Simulation summary

* manganese tin oxide Mn4SnO8 [C2/m, No. 12], neutral O vacancy (site 2 of 3), 26-atom cell, from the pure elements: GGA-PBEsol (remark: not the ground state; doubtful: the cell, or its vacuum, may be too small for this result) energy of formation 4.03 eV
* In6GaPAs6 [Imm2, No. 44], neutral As vacancy (site 1 of 6), 28-atom cell, from the pure elements: r²SCAN energy of formation 2.68 eV
* cadmium mercury telluride CdHg4Te5 [I-4, No. 82], neutral antisite Cd on the Te sublattice (next to 4 Hg), 30-atom cell, from the pure elements: r2SCAN+rVV10+SOC (remark: doubtful: it includes the strain energy of another functional's geometry) energy of formation 2.16 eV
* Ga5AlP3Sb3 [Pmm2, No. 25], neutral antisite Ga on the Sb sublattice (site 3 of 3), 24-atom cell, from the pure elements: r²SCAN energy of formation 1.06 eV
* VCu5Al2 [Pmmm], neutral V vacancy, 32-atom cell, from the pure elements: r2SCAN+rVV10 (remark: doubtful: it includes the strain energy of another functional's geometry) energy of formation 1.03 eV
* Fe11Ge5 [Pm-3m], neutral Fe vacancy (next to 8 Fe), 32-atom cell, Ge-rich: r2SCAN+rVV10 (remark: doubtful: it includes the strain energy of another functional's geometry) energy of formation 0.60 eV
* Ti5C3P2 [R-3m, No. 166], neutral C vacancy (site 1 of 2), 40-atom cell, from the pure elements: GGA-PBEsol energy of formation 2.31 eV
* rubidium phosphide Rb2P3 [Fmmm, No. 69], neutral P vacancy (site 1 of 2), 30-atom cell, P-rich: HSE (remark: doubtful: it includes the strain energy of another functional's geometry) energy of formation 1.22 eV